Calculated properties

pristine Cu(111), F atom (bonded to C; one of 6 alike) of intact adsorbed hexafluoroacetylacetone (enol), surface concentration Γ = 1.14 nm⁻²; PBEsol ΔSCF on r2SCAN+rVV10 geometries (remark: not checked against measurements); core-level F 1s binding-energy shift (relative to F bonded to C in gaseous Hhfac, a mean over 6 such atoms, after adding the adsorbate-free surface's work function): -2.26 eV
pristine Co(0001), F atom (in F4W; bonded to W, and to Co of the surface; one of 2 alike) of the adsorbed product of the step WF5* → WF4* + F* (earlier: WF6 dissociates at its bond to F), surface concentration Γ = 1.19 nm⁻²; RPBE ΔSCF on r2SCAN+rVV10 geometries (remark: not checked against measurements; the product may have lower forms); F 1s BE shift (after adding the work function of the surface without adsorbates, reference: F attached to W in WF6 vapor): -3.75 eV
pristine Ta(110), F atom (in F3Si; bonded to Si, and to Ta of the surface; one of 2 alike) of reacted SiF4 (split into F3Si (on Ta) and F (on Ta)), surface concentration Γ = 0.81 nm⁻²; r2SCAN ΔSCF on r2SCAN+rVV10 geometries (remark: not checked against measurements; other products may be lower); F 1s BE shift (after adding the work function of the surface without adsorbates, reference: F attached to Si in SiF4 vapor): -3.81 eV; F 1s BE shift, initial-state part (adsorbate-free surface WF added, reference: F bonded to Si in gas-phase SiF4): 0.09 eV; F 1s BE shift due to final-state effects, referenced to F bound to Si in SiF4 vapor (WF of the adsorbate-free surface added to the BE): -3.90 eV
Ir(111), with a quarter layer of O in fcc hollows (2×2), F atom (bonded to Si, and to Ir of the surface) of intact adsorbed SiMe3F, coverage 0.98 per nm²; r2SCAN ΔSCF on r2SCAN+rVV10 geometries (remark: not checked against measurements); core-level F 1s binding-energy shift (relative to F bonded to Si in gaseous SiMe3F, after adding the adsorbate-free surface's work function): -0.68 eV; initial-state part of the F 1s shift (relative to F bonded to Si in gaseous SiMe3F, after adding the adsorbate-free surface's work function): 1.87 eV; final-state (screening) part of the F 1s shift (relative to F bonded to Si in gaseous SiMe3F, after adding the adsorbate-free surface's work function): -2.55 eV
bare m-HfO2(001) surface, F atom (in F3Si; bonded to Si; one of 2 alike) of reacted SiF4 (split into F3Si (on Hf and O) and F (on Hf)), surface concentration Γ = 0.95 nm⁻²; r2SCAN ΔSCF on r2SCAN+rVV10 geometries (remark: not checked against measurements; the surface is metastable, as it has a lower form; other products may be lower); chemical shift ΔE_b of the fluorine 1s binding energy relative to fluorine bonded to silicon in SiF4 vapour: -1.39 eV; F 1s BE shift, initial-state part (reference: F bonded to Si in gas-phase SiF4): -0.01 eV; final-state relaxation contribution to the F 1s chemical shift from fluorine bonded to silicon in the free SiF4 molecule: -1.38 eV
bare α-Al2O3(0001), F atom (bonded to Al of the surface) of intact adsorbed SF4, coverage 0.73 per nm²; PBEsol ΔSCF on r2SCAN+rVV10 geometries (remark: not checked against measurements; partly dissociated, with a bond stretched by over 18%; at best metastable, as a reacted form is lower; less sure, as electrons probably drifted into a level that the hole pulls down); F 1s core-level shift relative to F bonded to S in gas-phase SF4 (heavy-atom neighbor at 1.66 Å): -1.99 eV
bare m-ZrO2(-111) surface, F atom (bonded to W, and to Zr of the surface; one of 3 alike) of intact adsorbed WF6, surface concentration Γ = 0.75 nm⁻²; r2SCAN ΔSCF on r2SCAN+rVV10 geometries (remark: not checked against measurements; at best metastable, as a reacted form is lower); chemical shift ΔE_b of the fluorine 1s binding energy relative to fluorine bonded to tungsten in WF6 vapour: -2.49 eV; F 1s BE shift, initial-state part (reference: F bonded to W in gas-phase WF6): -1.16 eV; final-state relaxation contribution to the F 1s chemical shift from fluorine bonded to tungsten in the free WF6 molecule: -1.33 eV
bare AlN(10-10) surface, F atom (bonded to Al of the surface; the higher in binding energy of 2 such) of reacted hexafluorobutadiene (split into 3 × F (on Al) and C4F3 (on Al and N)), surface concentration Γ = 1.08 nm⁻²; PBEsol ΔSCF on r2SCAN+rVV10 geometries (remark: not checked against measurements; other products may be lower); core-level F 1s binding-energy shift relative to F bonded to C in gaseous C4F6, F-C 1.31 Å: -5.48 eV
clean bixbyite In2O3(111) surface, F atom (in FXe; bonded to Xe) of reacted XeF2 (split into FXe (on O) and F (on In)), surface concentration Γ = 0.56 nm⁻²; HSE06 ΔSCF on r2SCAN+rVV10 geometries (remark: not checked against measurements; other products may be lower; less sure, as electrons probably drifted into a level that the hole pulls down; a charge-transfer final state, so the main line may lie higher); chemical shift ΔE_b of the fluorine 1s binding energy relative to fluorine bonded to xenon in XeF2 vapour: -2.53 eV
Si0.5Ge0.5(100) with Si–OH and Ge–H on every dimer, alternating sides along the dimer row, F atom (in C4F6; bonded to C; F-C 1.39 Å; one of 3 alike) of reacted hexafluorobutadiene (inserted into a surface Ge-Si bond), surface concentration Γ = 0.82 nm⁻²; HSE06 ΔSCF on r2SCAN+rVV10 geometries (remark: not checked against measurements; one random arrangement of the alloy; other products may be lower); core-level F 1s binding-energy shift relative to F bonded to C in gaseous C4F6, a mean over 6 such atoms: -3.23 eV
GaN(0001), with NH2 on three in four of the top Ga atoms and NH3 on the rest, F atom (in C5HF6O2, which has no bond to the surface; bonded to C; one of 6 alike) of reacted hexafluoroacetylacetone (enol) (split into C5HF6O2 (with no bond to the surface) and H (on N)), coverage 0.95 per nm²; r2SCAN ΔSCF on r2SCAN+rVV10 geometries (remark: not checked against measurements; the slab has an unscreened polarization field; other products may be lower); ΔE_B(F 1s) vs. F bonded to C in gas-phase Hhfac, mean of 6 alike atoms: -2.41 eV; initial-state part of the F 1s shift (relative to F bonded to C in gaseous Hhfac, a mean over 6 such atoms): -1.55 eV; final-state (screening) part of the F 1s shift (relative to F bonded to C in gaseous Hhfac, a mean over 6 such atoms): -0.86 eV
bare (001) surface of C54-TiSi2, F atom (bonded to Ti of the surface) of reacted CF (split into C (on Si and Ti) and F (on Ti)), surface concentration Γ = 0.64 nm⁻²; RPBE ΔSCF on r2SCAN+rVV10 geometries (remark: not checked against measurements; the thin slab distorts; the surface is metastable, as it has a lower form; other products may be lower); F 1s BE shift (after adding the work function of the surface without adsorbates, reference: F attached to H in HF vapor): -6.95 eV
bare wurtzite ZnO(10-10), F atom (in F5W; bonded to W; F-W 1.87 Å) of the adsorbed product of the step WF6 → WF5* + F*, coverage 0.75 per nm²; PBEsol ΔSCF on r2SCAN+rVV10 geometries (remark: not checked against measurements; the product may have lower forms; less sure, as electrons probably drifted into a level that the hole pulls down); chemical shift ΔE_b of the fluorine 1s binding energy relative to fluorine bonded to tungsten in WF6 vapour: -3.18 eV
cubic Y2O3 [Ia-3], F–Zr complex (F_O–Zr_Y), charge -2, on the Y site with 6 O at 2.25 to 2.33 Å, atom: F with 4 Y at 2.30 to 2.41 Å and 5 O at 2.57 to 2.71 Å, part of the defect; HSE06 ΔSCF on r2SCAN geometries (remark: such values missed their lab check, which had only other elements; the ground state's spin is unsure); F 1s core-level binding energy shift relative to substitutional F on the O site in charge state +1: -2.16 eV
α-cristobalite SiO2(101) surface with 2.4 OSi(CH3)3 and 2.4 OH groups per nm², F atom (bonded to Si of the surface; one of 2 alike) of reacted ClF3 (split into CH3Cl (with CH3 from the slab, with no bond to the surface), CH3F (with CH3 from the slab, with no bond to the surface) and 2 × F (on Si)), surface concentration Γ = 0.61 nm⁻²; r2SCAN ΔSCF on r2SCAN+rVV10 geometries (remark: not checked against measurements; one of several forms of this termination; other products may be lower); core-level F 1s binding-energy shift relative to F bonded to Cl in gaseous ClF3, a mean over 3 such atoms: -2.17 eV; initial-state contribution to the F 1s core-level shift relative to F bonded to Cl in gaseous ClF3, a mean over 3 such atoms: -2.06 eV; final-state part of the F 1s XPS binding-energy shift relative to F bonded to Cl in isolated ClF3, mean over 3 such atoms: -0.11 eV
Ge(100)-(2×1) with one OH and one H coadsorbed on each dimer in a non-alternating arrangement along the row, F atom (bonded to Ge of the surface; F-surface Ge 1.80 Å) of reacted ClF3 (split into ClF (with no bond to the surface) and 2 × F (on Ge)), surface concentration Γ = 0.78 nm⁻²; PBEsol ΔSCF on r2SCAN+rVV10 geometries (remark: not checked against measurements; other products may be lower); core-level F 1s binding-energy shift relative to F bonded to Cl in gaseous ClF3, a mean over 3 such atoms: -3.84 eV
bare θ-TaN(0001), ending in Ta, F atom (in C5HF6O2; bonded to C; one of 6 alike) of reacted hexafluoroacetylacetone (enol) (split into C5HF6O2 (on Ta) and H (on Ta)), coverage 1.12 per nm²; RPBE ΔSCF on r2SCAN+rVV10 geometries (remark: not checked against measurements; the surface is metastable, as it has a lower form; other products may be lower); core-level F 1s binding-energy shift (relative to F bonded to C in gaseous Hhfac, a mean over 6 such atoms, after adding the adsorbate-free surface's work function): -2.23 eV
bare (0001) β-Si3N4, F atom (bonded to Si of the surface; one of 2 alike) of reacted F2 (split into 2 × F (on Si)), surface concentration Γ = 0.67 nm⁻²; r2SCAN ΔSCF on r2SCAN+rVV10 geometries (remark: not checked against measurements; the surface is metastable, as it has a lower form; other products may be lower); F 1s core-electron binding energy shift (ΔCEBE) relative to F bound to F in an isolated F2 molecule: -5.62 eV; initial-state part of the F 1s XPS chemical shift relative to fluorine bonded to one neighboring fluorine in F2 vapor: -3.25 eV; final-state term of the F 1s CLS (ref. F bound to F in gas-phase F2): -2.37 eV
bare CoSi2(111) slab whose topmost trilayer is Si–Co–Si, F atom (bonded to Mo; 3.7 Å above the adsorbate-free surface's top heavy atom; one of 2 alike) of intact adsorbed MoF6, surface concentration Γ = 0.91 nm⁻²; RPBE ΔSCF on r2SCAN+rVV10 geometries (remark: not checked against measurements; partly dissociated, with a bond stretched by over 18%; at best metastable, as a reacted form is lower); F 1s BE shift (after adding the work function of the surface without adsorbates, reference: F attached to Mo in MoF6 vapor): -4.23 eV
hexagonal GeO2, F–vacancy complex (F_O–V_Ge), charge -1, atom: F with 1 Ge at 1.72 Å, part of the defect; r2SCAN ΔSCF (remark: such values missed their lab check, which had only other elements); F 1s core-level binding energy shift relative to substitutional F on the O site in charge state +1: -3.14 eV; initial-state component of the F 1s XPS chemical shift, referenced to fluorine substituting for oxygen in the +1 charge state: -3.43 eV; final-state relaxation contribution to the F 1s BE shift (reference: F on the O sublattice at charge +1): 0.29 eV
Cl-terminated Si(111) (one Cl per top-layer Si atom), F atom (in CF2; bonded to C; one of 2 alike) of reacted CF2 (turned into CClF2 (with Cl from the slab, on Si)), surface concentration Γ = 0.87 nm⁻²; r2SCAN ΔSCF on r2SCAN+rVV10 geometries (remark: not checked against measurements; other products may be lower); chemical shift ΔE_b of the fluorine 1s binding energy relative to fluorine bonded to carbon in CF2 vapour: -3.46 eV; F 1s BE shift, initial-state part (reference: F bonded to C in gas-phase CF2): -0.90 eV; final-state relaxation contribution to the F 1s chemical shift from fluorine bonded to carbon in the free CF2 molecule: -2.56 eV
pristine Pt(111), F atom (in F5W; bonded to W; F-W 1.86 Å; one of 4 alike) of the adsorbed product of the step WF6 → WF5* + F*, surface concentration Γ = 0.94 nm⁻²; RPBE ΔSCF on r2SCAN+rVV10 geometries (remark: not checked against measurements; the program warned about the relaxation's electronic state; the product may have lower forms); F 1s BE shift (after adding the work function of the surface without adsorbates, reference: F attached to W in WF6 vapor): -3.60 eV
pristine W(110), F atom (bonded to C; one of 3 alike) of intact adsorbed hexafluorobutadiene, surface concentration Γ = 0.88 nm⁻²; r2SCAN ΔSCF on r2SCAN+rVV10 geometries (remark: not checked against measurements; at best metastable, as a reacted form is lower); ΔE_B(F 1s) + Φ(adsorbate-free surface), relative to the average over 3 F bonded to C in gaseous C4F6: -3.62 eV; initial-state part of the F 1s shift (relative to F bonded to C in gaseous C4F6, a mean over 3 such atoms, after adding the adsorbate-free surface's work function): -0.89 eV; final-state (screening) part of the F 1s shift (relative to F bonded to C in gaseous C4F6, a mean over 3 such atoms, after adding the adsorbate-free surface's work function): -2.73 eV
Ru(0001), with a quarter layer of O in hcp hollows (2×2), F atom (bonded to C; one of 6 alike) of intact adsorbed hexafluorobutadiene, coverage 0.99 per nm²; PBEsol ΔSCF on r2SCAN+rVV10 geometries (remark: not checked against measurements; at best metastable, as a reacted form is lower; a bond of the surface opens); ΔE_B(F 1s) + Φ(adsorbate-free surface), relative to the average over 6 F bonded to C in gaseous C4F6: -3.72 eV